According to r²SCAN, from the optical spectrum, NbNiP2 [Pnma] has a free-carrier plasma energy of 2.78 eV.
According to r²SCAN, from the optical spectrum, Tb6Ni2Hg [Immm] has a free-carrier plasma energy of 1.92 eV.
At the r²SCAN, from the optical spectrum level, Ca2Pd2Cu [Immm] shows a free-carrier plasma energy of 4.74 eV.
At the r²SCAN+rVV10, from the optical spectrum level, TaMo5 [C2/m] shows a free-carrier plasma energy of 7.32 eV.
According to r²SCAN, from the optical spectrum, HfZr2C2 [Fddd] has a free-carrier plasma energy of 2.74 eV.
At the r²SCAN+rVV10, from the optical spectrum level, Tb4TeS3 [P6_3/mmc] shows a free-carrier plasma energy of 2.74 eV.
According to r²SCAN+rVV10, from the optical spectrum, KBaCu2Te4 [I4mm] has a free-carrier plasma energy of 4.73 eV.
At the r²SCAN, from the optical spectrum level, TiTa3N4 [Pm-3m] shows a free-carrier plasma energy of 10.35 eV.
At the r²SCAN, from the optical spectrum level, Mg2Ni3Zn [R-3m] shows a free-carrier plasma energy of 4.55 eV.
According to r²SCAN, from the optical spectrum, FeCo5Ga4 [R-3m] (wavelength: 555, thickness: 200) has a free-carrier plasma energy of 3.60 eV.
According to r²SCAN, from the optical spectrum, CaCu2In [Pmma] has a free-carrier plasma energy of 5.41 eV.
At the r²SCAN, from the optical spectrum level, CdI2-type titanium ditelluride shows a free-carrier plasma energy of 3.00 eV.
At the r²SCAN, from the optical spectrum level, low-temperature Co3Sn2 shows a free-carrier plasma energy of 3.59 eV.
According to r²SCAN, from the optical spectrum, SrMgN [Cmcm] has a free-carrier plasma energy of 3.03 eV.
At the r²SCAN, from the optical spectrum level, Zr6CN2 [P4_2/mnm] shows a free-carrier plasma energy of 3.12 eV.
At the r²SCAN, from the optical spectrum level, D019 MoRh3 [P63/mmc] shows a free-carrier plasma energy of 4.89 eV.